First-principles data

When TbCoSi3 (I4mm) is calculated with DFT-r2SCAN, the bulk modulus is 133 GPa.

We ran DFT-r2SCAN on MgPdIn$_4$ (I4/mcm, No. 140) and found that its field gradient Vzz (Mg) is -1.91 ×10²¹ V/m², its field gradient's asymmetry (Mg) is 0.00, its quadrupole coupling size (Mg) is 9.19 MHz, its highest NQR line (Mg) is 2.76 MHz, its field gradient Vzz (Pd) is 1.30 ×10²¹ V/m² and its field gradient's asymmetry (Pd) is 0.00.

When FeCoIr$_2$ (I$\bar{4}$m2, No. 119) is calculated with DFT-r2SCAN, the mean Bader basin volume (Fe) is 9.4 Å³, the mean Bader basin volume (Co) is 10.0 Å³ and the mean Bader basin volume (Ir) is 16.1 Å³.

We ran r2SCAN+rVV10 on SrAs$_2$O$_4$ (C2/m, No. 12) and found that its hole density of states mass is 7.9 m_e, its effective density of valence states at 300 K is 5.6e+20 per cm³ and its distance to the next valence band is 0.00 eV.